First-principles data

HISS predicts that Sb substituting for the Ge atom at a dangling-bond site (three Ge back bonds) near the GeO2/Ge(001) interface (at a depth of 1.4 Å in the Ge from interface 2) (remark: one site in one model; one charge is only metastable; an unsure charge correction; the same calculation in HSE06 missed its lab check) has an ε(0/-2) − E_VBM, Ge of 1.13 eV. r2SCAN meta-GGA gives V_Ge close to the interface between pseudomorphic Ge and Si(001) (5.1 Å into the Ge from interface 1, at a site bonded to 4 Ge) (remark: one site in one model; the same calculation in HSE06 missed its lab check) an ε(-1/-2) − E_VBM, Ge of 0.08 eV.